Simulation summary

aluminum nitride (AlN), interstitial carbon atom, charge +3, spin 1/2, about C3v symmetry, nucleus: Al with 3 N at 1.83 to 1.85 Å, 3.86 Å from the atom with the most spin, mean of 3 alike / HSE06 (remark: this charge is never the stable one; a lower, rearranged state exists; the isotropic part lacks core polarization) / isotropic ²⁷Al hyperfine coupling a 3.90 MHz / axial ²⁷Al hyperfine coupling b (A∥ = a + 2b) 0.99 MHz
corundum (Al$_2$O$_3$), interstitial nitrogen atom, charge +2, spin 1/2, about C1 symmetry, nucleus: Al with 6 O at 1.79 to 2.13 Å, 2.91 Å from the atom with the most spin / r²SCAN on HSE06 geometries (remark: a lower, rearranged state exists; the isotropic part lacks core polarization) / isotropic ²⁷Al hyperfine coupling a 14.2 MHz / axial ²⁷Al hyperfine coupling b (A∥ = a + 2b) 1.83 MHz